* In-Sn compound InSn (P4/mmm, #123), (110) surface plane, 7.0 Å thick: LDA (remark: doubtful: it includes the strain energy of another functional's geometry) E_surf 0.61 J/m²
* ordered Cd0.5Hg0.5S (R3m, #160), (11-20) surface plane, 8.3 Å thick: PBEsol E_surf 0.32 J/m²
* cubic CsO4Cl (F-43m), (001) surface, 8.1 Å film: PBEsol E_surf 0.09 J/m²
* W-Mo compound WMo6 (C2/m, #12), (100) surface plane, 9.0 Å thick: PET-MAD-S 1.6 (machine-learned potential) E_surf 3.06 J/m²
* rock-salt NaBr (Fm-3m, #225), (110) surface plane, 8.4 Å thick: PBE (remark: doubtful: it includes the strain energy of another functional's geometry) E_surf 0.25 J/m²; vs experiment: NaBr (Fm-3m): surface energy = 0.178 J/m² ((001) face, extrapolated to 0 K, cleavage or contact angle)
* hafnium niobium oxide (HfNbO4) (P4/mmm, #123), (101) surface plane, 11.6 Å thick: PET-OMat-S (machine-learned potential) E_surf 0.86 J/m²
* Mn-Co compound MnCo3 (Pmmm, #47), (110) surface plane, 4.0 Å thick: PBE (remark: doubtful: the cells may differ in a second way, such as a distortion that only some of them made, so their differences needn't come from the stated change) E_surf 2.04 J/m²
* LiH (Fm-3m), (110) surface, 8.5 Å film: PBE E_surf 0.72 J/m²